Compound  System  Functional  Remark  Result
amorphous SiO₂ with 4.1×10¹⁴ OH/cm²  inhibitor layer of pivalic acid (bound by tBuCOOH + OH* → C5H9O2* + H2O), 1.45 nm² periodic slab model  r2SCAN+rVV10  this method missed its lab check on layers' densities and losses; one patch of a glass that a learned potential made; the slab has a lower form  saturation coverage, until sites run out or further molecules gain over 0.7 eV less than the first 2.8 molecules per nm²
pristine Mo(110)  inhibitor layer of bis(dimethylamino)dimethylsilane (bound by SiMe2(NMe2)2 → SiC6H17N2* + ½ H2), 1.54 nm² periodic slab model  RPBE//r2SCAN+rVV10  r2SCAN+rVV10 missed its lab check on layers' densities and losses; the full layer is bonded otherwise than a lone molecule  saturation coverage, until sites run out or further molecules gain over 1.5 eV less than the first 2.0 molecules per nm²